{"compound": "Hf2Zr2S5Te3", "space_group": "Pm", "system": "atomically thin sheet, 3 layers thick", "method": "rev-vdW-DF2", "remark": "doubtful", "work function [eV]": 5.2}
{"compound": "Rb2ZrCl2I4", "space_group": "C2/m", "system": "(001) surface, 19.2 Å film", "method": "sX-LDA", "remark": "doubtful: it includes the strain energy of another functional's geometry", "surface energy [J/m2]": 0.1}
{"compound": "Mg-Sc-Ir-Ga compound MgScIr2Ga2", "system": "(11-20) slab, thickness ≈ 9 Å, Al substituted for the outermost Ga", "method": "HISS", "remark": "doubtful", "density of states within about 0.2 eV of the Fermi level [states/eV per atom]": 0.291}
{"compound": "BaIr4Si4", "space_group": "I4/m", "system": "(001) surface, 4.1 Å film", "method": "LDA", "remark": "doubtful", "density of states within about 0.2 eV of the Fermi level [states/eV per atom]": 0.612}